| compound | symmetry | system | measured | method | result |
|---|---|---|---|---|---|
| Ba2Zr2Co3O8 | I4/mmm | - | - | GGA-PBEsol | cell volume per atom 13.4 Å³ per atom |
| orthorhombic Mo1 Nb1 Si6 W1 | Fmm2 | under biaxial strain of -1.2% in the (001) plane | - | GGA-PBE | cell volume per atom 13.7 Å³ per atom |
| orthorhombic Al2 As1 Ga1 La2 | Imm2 | under biaxial strain of +0.8% in the (001) plane | - | GGA-PBEsol | d_max from As to its first coordination shell 2.524 Å; εzz (z normal to the (001) plane) -0.495 % |
| BiRuO3 | R3m | on the lattice of BiFeO3 | - | GGA-PBE | density of states within about 0.4 eV of the Fermi energy 0.651 states/eV per atom |
| In2Sc3N5 | Immm | - | - | PET-OMAD-S (machine-learned potential) | bulk modulus B0 189 GPa |
| Al4PAs2Sb | Amm2 | - | - | GGA-PBE | cell volume per atom 24.4 Å³ per atom |
| trigonal C4 Nb1 Si3 | P3m1 | - | - | WC | density of states within about 0.2 eV of the Fermi energy 0.422 states/eV per atom |
| L10 NiFe | P4/mmm | +1.8% shear, axes [110] and [001] | unstrained Fe0.5Ni0.5 (alloy, Fm-3m): saturation moment per atom 1.56 μB (single crystal, 300 K, disordered, volume magnetization) | GGA-PBEsol | net magnetic moment μ 1.58 μB per atom |